Simulation summary

compound; space group; system; theory; remark; result
GeC; C2, No. 5; Al-for-Ge substitution (AlGe) (site 1 of 3), 1 of 15 replaced; DFT (PBE); -; DOS within ~0.4 eV of EF 0.250 states/eV per atom
LiNiP2O7; C2, No. 5; neutral missing O atom (VO) (site 4 of 4), 33-site supercell; r2SCAN meta-GGA; -; "DOS within ~0.4 eV of EF 0.110 states/eV per atom; spin polarization P close to the Fermi level -34.40 %; net magnetic moment of the simulation cell (spin only) 5 μ_B; maximum local spin moment 1.644 μ_B"
Na4CaCS; P-6m2, No. 187; neutral missing Ca atom (VCa), 28-site supercell; DFT (PBEsol); doubtful; DOS within ~0.4 eV of EF 0.314 states/eV per atom
Hf2TiC3; P-3m1, No. 164; neutral missing Ti atom (VTi), 24-site supercell; WC; -; DOS within ~0.4 eV of EF 0.282 states/eV per atom